DFT results

Task: estimate the transition-state theory on r²SCAN+rVV10 result for the reaction [C2H5O]* + Mo(cht)(CO)3 → [C2H5O]Mo(cht)(CO)2* + CO (Mo(cht)(CO)3 = tricarbonyl(cycloheptatriene)molybdenum) at a full inhibitor layer of ethanol (bound by EtOH + OH* → C2H5O* + H2O; 5.4 per nm²) on amorphous Al2O3 with 7.2 OH/nm² (supercell area 1.11 nm², p_gas = 10 Pa) (remark: not checked against measurements; a spectator ligand has slipped on or left its metal; an unconfirmed saddle; one patch of a glass that a learned potential made; the slab has a lower form; with estimated vibrations).
Answer: Arrhenius parameter Ea for the rate constant from the adsorbed state at 250 °C 2.43 eV, lg(A/s⁻¹) for the forward reaction of the adsorbed reactant, T = 250 °C 11.8, log10 of the rate constant from the adsorbed state in s⁻¹ at 250 °C -11.6, log10 of the reverse rate constant in s⁻¹ at 250 °C 7.5 and log10 of the reaction probability at 250 °C -24.1

Q: What does transition-state theory on rev-vdW-DF2//r²SCAN+rVV10 give for the reaction HfCp(NMe2)3 → C11H22HfN3* + H* (by C-H scission; HfCp(NMe2)3 = (cyclopentadienyl)tris(dimethylamido)hafnium) on Cu(111) (clean surface) (supercell area 0.88 nm², p_gas = 10 Pa) (remark: this method missed its lab check on sticking probabilities; crowded by its periodic images)?
A: The Arrhenius parameter Ea for the rate constant from the adsorbed state at 250 °C is 0.33 eV and the log10 of the rate constant from the adsorbed state in s⁻¹ at 250 °C is 11.8.

Q: What does transition-state theory on r²SCAN+rVV10 give for the reaction [C4H9S]* + Ru(PhEt)(Et-chd) → [C4H9S]Ru(PhEt)* + Et-chd (Ru(PhEt)(Et-chd) = (1-ethyl-1,4-cyclohexadiene)(ethylbenzene)ruthenium) at a full inhibitor layer of butanethiol (bound by BuSH → C4H9S* + ½ H2; 5.7 per nm²) on Ru(0001) (clean surface) (supercell area 1.57 nm², p_gas = 10 Pa) (remark: not checked against measurements; from a constrained structure, not a true saddle; its electronic state is in doubt; with estimated vibrations)?
A: The Arrhenius parameter Ea for the rate constant from the adsorbed state at 250 °C is 6.93 eV, the lg(A/s⁻¹) for the forward reaction of the adsorbed reactant, T = 250 °C is 15.0, the log10 of the rate constant from the adsorbed state in s⁻¹ at 250 °C is -51.7 and the log10 of the reaction probability at 250 °C is -66.4.

Q: What does transition-state theory on optB88-vdW//r²SCAN+rVV10 give for the reaction HfCl4 → HfCl3* + Cl* at a full inhibitor layer of ethanol (bound by EtOH → C2H5O* + ½ H2; 6.7 per nm²), less one molecule per cell, on bare W(110) (1.48 nm² cell, gas at 10 Pa) (remark: not checked against measurements; from a constrained structure, not a true saddle; the inhibitors move aside, over an unknown barrier; the reference layer relaxed to a lower form; the top may be a constrained point on the way into the layer; with estimated vibrations)?
A: The Arrhenius parameter Ea for the rate constant from the adsorbed state at 250 °C is 0.73 eV, the log10 of the rate constant from the adsorbed state in s⁻¹ at 250 °C is 5.2, the log10 of the reverse rate constant in s⁻¹ at 250 °C is 0.0 and the log10 of the reaction probability at 250 °C is -7.9.

Q: What does transition-state theory on HSE06-D3(BJ)//r²SCAN+rVV10 give for the reaction [C4H10O2Si]H* + MoCl5 → [C4H10O2Si]MoCl4* + HCl at a full inhibitor layer of butyltrihydroxysilane (bound by Si(nBu)(OH)3 + H* → SiC4H11O2* + H2O; 2.8 per nm²), less one molecule per cell, on amorphous SiO2 with 4.1 OH per nm² (1.45 nm² cell, gas at 10 Pa) (remark: not checked against measurements; an unconfirmed saddle; one patch of a glass that a learned potential made; the slab has a lower form; with estimated vibrations)?
A: The Arrhenius parameter Ea for the rate constant from the adsorbed state at 400 °C is 1.16 eV, the log10 of the rate constant from the adsorbed state in s⁻¹ at 400 °C is 5.9 and the log10 of the reaction probability at 400 °C is -2.2.

Q: What does transition-state theory on optB88-vdW//r²SCAN+rVV10 give for the reaction O-H* + SiMe3(NHSiMe3) → O-SiMe3* + SiMe3(NH2) (SiMe3(NHSiMe3) = hexamethyldisilazane) on amorphous HfO2 with 6.7 OH/nm² (supercell area 1.19 nm², p_gas = 10 Pa) (remark: r2SCAN+rVV10 missed its lab check on sticking probabilities; a lower path may exist; one patch of a glass that a learned potential made)?
A: The Arrhenius parameter Ea for the rate constant from the adsorbed state at 250 °C is 0.95 eV, the log10 of the rate constant from the adsorbed state in s⁻¹ at 250 °C is 2.3, the log10 of the reverse rate constant in s⁻¹ at 250 °C is -1.2 and the log10 of the reaction probability at 250 °C is -6.0.

Q: What does transition-state theory on r²SCAN+rVV10 give for the reaction N-H* + HfCl4 → N-HfCl3* + HCl at a full inhibitor layer of acetylacetone (enol) (bound by Hacac + NH2* → C5H7O2* + NH3; 3.4 per nm²), less one molecule per cell, on amorphous Si3N4 with surface densities of 4.3 NH2 and 4.3 NH per nm² (supercell area 1.16 nm², p_gas = 10 Pa) (remark: not checked against measurements; from a constrained structure, not a true saddle; its edge-sharing tetrahedra may be unusually reactive; one patch of a glass that a learned potential made; the slab has a lower form; with estimated vibrations)?
A: The Arrhenius parameter Ea for the rate constant from the adsorbed state at 250 °C is 1.28 eV, the lg(A/s⁻¹) for the forward reaction of the adsorbed reactant, T = 250 °C is 13.1, the log10 of the rate constant from the adsorbed state in s⁻¹ at 250 °C is 0.8 and the log10 of the reaction probability at 250 °C is -7.1.

Q: What does transition-state theory on rev-vdW-DF2//r²SCAN+rVV10 give for the reaction MoF6 → MoF5* + F* at a full inhibitor layer of acetylacetone (enol) (bound by Hacac → C5H7O2* + ½ H2; 3.4 per nm²), less one molecule per cell, on TiN (100), bare (supercell area 1.78 nm², p_gas = 10 Pa) (remark: not checked against measurements; its electronic state is in doubt; other bonds change too; with estimated vibrations)?
A: The Arrhenius parameter Ea for the rate constant from the adsorbed state at 400 °C is 0.18 eV, the log10 of the rate constant from the adsorbed state in s⁻¹ at 400 °C is 11.9, the log10 of the reverse rate constant in s⁻¹ at 400 °C is 9.5 and the log10 of the forward rate per site in s⁻¹ at 400 °C, ignoring the reverse reaction is 4.1.